Simulation summary

PET-OMAD-S (machine-learned potential) run on tetragonal Cs₂GeCl₅Br (I4mm), -1.5% strain applied along the [001] axis finished: average volume per atom = 30 A^3/atom